Within r2SCAN, Ni3Sb (Pmmn) is found to have a density ρ of 9.87 g cm⁻³, an E_hull (compound itself excluded from the hull) of 34 meV/atom, a cohesive energy of 4.20 eV/atom and a DOS at the Fermi level of 0.70 per eV per atom.

Within r2SCAN+U, O6 Pb1 Te1 V1 (P-31c, No. 163) is found to have a density ρ of 6.42 g cm⁻³ and an E_hull (compound itself excluded from the hull) of -3 meV/atom.